First-principles data

r2SCAN gives Y2Cu4InGe3 (P-4m2) a resistivity times mean free path along worst axis of 26.5 ×10⁻¹⁶ Ω m².
r2SCAN predicts that Zr2TiNiPd3As4 (Pm) has a resistivity times mean free path along worst axis of 161 ×10⁻¹⁶ Ω m².